ordered PtNiSi0.5Ge1.5 (Pm, No. 6), +2.4% uniaxial strain along [010] by PBEsol => N(E) within ~0.2 eV of E_F 0.322 states/eV per atom, E_strain 2.878 meV per atom, uniaxial stress (tension positive) 2.596 GPa
CsTiSSe (Pmm2, No. 25) by optB88-vdW => N(E) within ~0.2 eV of E_F 0.686 states/eV per atom, average Fermi velocity 1.411 10⁵ m/s, electron spin polarization in an energy window around E_F 79.20 %, largest atomic spin magnetic moment 0.864 μ_B
V2Nb4C3 (P-3m1, No. 164) by PBE (remark: doubtful) => N(E) within ~0.2 eV of E_F 0.540 states/eV per atom
CsCl-type CaTl (Pm-3m, No. 221), +3.38% shear strain between [001] and [110] by r2SCAN => N(E) within ~0.2 eV of E_F 0.452 states/eV per atom, average Fermi velocity 9.987 10⁵ m/s, E_strain 3.329 meV per atom, τ 1.099 GPa
Zn5S3Te2 (I4/mmm) by LDA => N(E) within ~0.2 eV of E_F 0.146 states/eV per atom
MnFePtCo (P4mm, No. 99) by TPSS => N(E) within ~0.2 eV of E_F 0.629 states/eV per atom, average Fermi velocity 3.274 10⁵ m/s, electron spin polarization in an energy window around E_F -51.21 %, largest atomic spin magnetic moment 3.517 μ_B
Ag3Cd (P6_3/mmc, No. 194) by AM05 => N(E) within ~0.2 eV of E_F 0.226 states/eV per atom
LaAu (Cmcm, No. 63), -0.5% biaxial strain in the (001) plane by r2SCAN => N(E) within ~0.2 eV of E_F 0.673 states/eV per atom, average Fermi velocity 4.779 10⁵ m/s, E_strain 0.313 meV per atom, mean in-plane normal stress in the tension-positive convention -0.405 GPa
TaVS2Se2 (P3m1, No. 156), on the lattice of TaMoS2Se2 by vdW-DF2 => N(E) within ~0.2 eV of E_F 0.572 states/eV per atom, electron spin polarization in an energy window around E_F -13.52 %, largest atomic spin magnetic moment 0.955 μ_B
ordered W0.5Mo0.5P1.5As0.5 (Cm, No. 8) by BLYP => N(E) within ~0.2 eV of E_F 0.200 states/eV per atom
SrSnNbTiO6 (F-43m, No. 216) by r2SCAN+rVV10 => N(E) within ~0.2 eV of E_F 0.263 states/eV per atom
WMoN2 (Imm2), +1% uniaxial strain along [100] by PBEsol (remark: doubtful: the average over energy may be far from the value at the Fermi level itself, and can even change the other way) => N(E) within ~0.2 eV of E_F 0.421 states/eV per atom
rhombohedral antimony (R-3m, No. 166), +1% uniaxial strain along [11-20] by PBEsol+SOC (remark: doubtful) => N(E) within ~0.2 eV of E_F 0.083 states/eV per atom
rutile tungsten dioxide (P4_2/mnm, No. 136) by r2SCAN (remark: doubtful) => N(E) within ~0.2 eV of E_F 0.272 states/eV per atom
C15 ZrV2 by r2SCAN => N(E) within ~0.2 eV of E_F 2.046 states/eV per atom
AgAuB2C2 (P-3m1, No. 164), -2% biaxial strain in the (0001) plane by vdW-DF-cx => N(E) within ~0.2 eV of E_F 0.246 states/eV per atom